With r2SCAN+rVV10, we obtain for SiH2(NHtBu)2 adsorbed on TiN(111), with a full layer of O in the places of the next N, and H on one O in three (non-dissociative adsorption, θ = 0.62 nm⁻²) (remark: an idealized termination) a q_ads (Bader, net) of 0.10 e and a ΔWF on adsorption of -0.15 eV.

Calculations on SiFN(CH₃)₂ on δ-Ni₂Si(100), Ni-terminated, in the b < a < c axis setting with rev-vdW-DF2 yield a total net Bader charge summed over the adsorbate atoms of 0.23 e, a ΔΦ_ads at an area of 1.05 nm² per adsorbate of -0.59 eV and an ω_max of the adsorbate (harmonic) of 3049 1/cm.

Calculations on CH3C(CH3)CH3 adsorbed on Ru(10-11) with rev-vdW-DF2 yield a total net Bader charge summed over the adsorbate atoms of -0.18 e, a ΔΦ_ads at an area of 0.93 nm² per adsorbate of -0.73 eV and an ω_max of the adsorbate (harmonic) of 3010 1/cm.

Calculations on EtNH2 adsorbed on bare cubic TaN(100), distorted (coverage 0.65 per nm², intact) with r2SCAN+rVV10 (remark: the thin slab distorts; the surface is metastable, as it has a lower form) yield a q_ads (Bader, net) of 0.05 e and a ΔWF on adsorption of -0.53 eV.

Calculations on Hf(NMe2)4 adsorbed on bare Ge(100), with buckled dimers (p(2×2)) (non-dissociative adsorption, θ = 0.78 nm⁻²) with r2SCAN+rVV10 yield a q_ads (Bader, net) of 0.14 e and an adsorption-induced vacuum level shift of -1.30 eV.

Calculations on CH₄ on an otherwise clean Ta(110) surface (non-dissociative adsorption, θ = 0.81 nm⁻²) with r2SCAN+rVV10 yield a q_ads (Bader, net) of -0.03 e and a ΔWF on adsorption of -0.11 eV.

Calculations on EtI adsorbed on bare W(110) (non-dissociative adsorption, θ = 0.88 nm⁻²) with r2SCAN+rVV10 (remark: at best metastable, as a reacted form is lower in r2SCAN+rVV10) yield a q_ads (Bader, net) of -0.07 e and a ΔWF on adsorption of -0.99 eV.

With r2SCAN+rVV10, we obtain for NH2 adsorbed on hydroxylated wurtzite ZnO(0001), with 5.6 bridging OH per nm² (coverage 0.92 per nm², intact) (remark: the gap nearly closes, so it's sensitive to the cell and method; the slab has an unscreened polarization field) a q_ads (Bader, net) of -0.49 e, an adsorption-induced vacuum level shift of 0.03 eV and an adsorbate magnetic moment, Hirshfeld spin analysis, magnitude of 0.15 μB.

With rev-vdW-DF2, we obtain for Al(N(CH₃)₂)Cl bound to the mixed Al–Rh termination of RhAl(110) a total net Bader charge summed over the adsorbate atoms of 0.32 e, a ΔΦ_ads at an area of 1.01 nm² per adsorbate of -0.10 eV and an ω_max of the adsorbate (harmonic) of 2983 1/cm.

Calculations on SiOCH(CH2N(CH3)2)(CH3) adsorbed on Ni/Si-terminated NiSi(111) precovered with 7.8 O per nm² (1.16 nm² cell) with rev-vdW-DF2 (remark: the surface itself rearranges; the layer rearranges into a lower form than its reference; the search may have missed a lower arrangement of the layer) yield a total net Bader charge summed over the adsorbate atoms of 0.19 e, an adsorption-induced work function shift Δφ of -1.51 eV and an ω_max of the adsorbate (harmonic) of 3069 1/cm.

Calculations on CH2CHCH adsorbed on Mo(110) precovered with 9.1 O per nm² (1.75 nm² cell) with rev-vdW-DF2 yield a total net Bader charge summed over the adsorbate atoms of -0.95 e, an adsorption-induced work function shift Δφ of -0.26 eV and an ω_max of the adsorbate (harmonic) of 3049 1/cm.

Calculations on SiMe3Cl adsorbed on bare anatase TiO2(101) (non-dissociative adsorption, θ = 0.86 nm⁻²) with r2SCAN+rVV10 (remark: at best metastable, as a reacted form is lower in r2SCAN+rVV10) yield a q_ads (Bader, net) of 0.05 e and an adsorption-induced vacuum level shift of -0.80 eV.

With rev-vdW-DF2, we obtain for adsorbed IrO(CH₂CHCH₂) on Ir(211) a total net Bader charge summed over the adsorbate atoms of -0.39 e, a ΔΦ_ads at an area of 1.09 nm² per adsorbate of -0.48 eV and an ω_max of the adsorbate (harmonic) of 3106 1/cm.

Calculations on CCCC(C)O adsorbed on Al-terminated θ-CuAl2(001) with rev-vdW-DF2 (remark: the surface itself rearranges) yield a total net Bader charge summed over the adsorbate atoms of -4.47 e, a ΔΦ_ads at an area of 1.46 nm² per adsorbate of 0.50 eV and an ω_max of the adsorbate (harmonic) of 1913 1/cm.

Calculations on adsorbed cyclo[CH₂CHCHCHCHCH] on the Al-terminated Al₃Ti(110) surface with rev-vdW-DF2 yield a total net Bader charge summed over the adsorbate atoms of -0.73 e, a ΔΦ_ads at an area of 1.4 nm² per adsorbate of -0.27 eV and an ω_max of the adsorbate (harmonic) of 3103 1/cm.

Calculations on EtSH adsorbed on fluorinated monoclinic ZrO2(-111), with 18.0 F per nm² (non-dissociative adsorption, θ = 0.75 nm⁻²) with r2SCAN+rVV10 (remark: the surface is metastable, as it has a lower form; a bond of the surface opens) yield a q_ads (Bader, net) of 0.16 e and an adsorption-induced vacuum level shift of -0.59 eV.

Calculations on Ru(EtCp)2 adsorbed on bare monoclinic HfO2(-111) (non-dissociative adsorption, θ = 0.76 nm⁻²) with r2SCAN+rVV10 yield a q_ads (Bader, net) of 0.04 e and an adsorption-induced vacuum level shift of -0.76 eV.

Calculations on enolic acetylacetone (acacH) on clean Rh(111) (non-dissociative adsorption, θ = 1.01 nm⁻²) with r2SCAN+rVV10 yield a q_ads (Bader, net) of -0.44 e and a ΔWF on adsorption of -0.87 eV.

Calculations on Al(CH₃CH(CH₂)CH₃)3F* on Al-terminated RuAl(100) with rev-vdW-DF2 yield a total net Bader charge summed over the adsorbate atoms of -1.12 e, a ΔΦ_ads at an area of 1.61 nm² per adsorbate of 0.32 eV and an ω_max of the adsorbate (harmonic) of 2998 1/cm.

Calculations on CCC* on Si-terminated C54-TiSi₂(111) with rev-vdW-DF2 (remark: the surface itself rearranges) yield a total net Bader charge summed over the adsorbate atoms of -3.49 e, a ΔΦ_ads at an area of 1.36 nm² per adsorbate of -0.07 eV and an ω_max of the adsorbate (harmonic) of 1241 1/cm.

Calculations on NH adsorbed on Si-terminated ZrSi2(021) (axes c < a < b) with rev-vdW-DF2 yield a total net Bader charge summed over the adsorbate atoms of -1.33 e, a ΔΦ_ads at an area of 0.92 nm² per adsorbate of -0.30 eV and an ω_max of the adsorbate (harmonic) of 3415 1/cm.

Calculations on Ni(PF₃)₃ on the mixed aluminum/nickel-terminated NiAl (110) surface with rev-vdW-DF2 yield a total net Bader charge summed over the adsorbate atoms of -0.52 e, a ΔΦ_ads at an area of 1.64 nm² per adsorbate of 0.24 eV and an ω_max of the adsorbate (harmonic) of 844 1/cm.

With r2SCAN+rVV10, we obtain for MeSO3H adsorbed on amorphous SiO2 with 4.1 F per nm² (non-dissociative adsorption, θ = 0.69 nm⁻²) (remark: one small patch, and a learned potential made the glass; the surface is metastable, as it has a lower form) a q_ads (Bader, net) of -0.01 e and an adsorption-induced vacuum level shift of -0.42 eV.

With r2SCAN+rVV10, we obtain for BCl₃ on Si(111) terminated by one Cl atom per surface Si atom (non-dissociative adsorption, θ = 0.87 nm⁻²) a q_ads (Bader, net) of 0.01 e and an adsorption-induced vacuum level shift of 0.00 eV.